First-principles data

crystal & space group & system & functional & remark & total magnetic moment per cell [μB] & largest atomic spin magnetic moment [μB] \\
\hline
InAl$_{2}$P$_{2}$As & P6$_{3}$mc & substitutional germanium on the arsenic site, 1 in every 8 substituted & LDA & doubtful: the moment doesn't fit the electron count, so bands are partly filled on this k-mesh & 0.552 & 0.196 \\
In$_{6}$AlP$_{5}$Sb$_{2}$ & R3m & neutral missing antimony atom (next to 1 Al and 3 In), 42-site supercell & r2SCAN & doubtful: the moment doesn't fit the electron count, so bands are partly filled on this k-mesh & 0.840 & 0.104 \\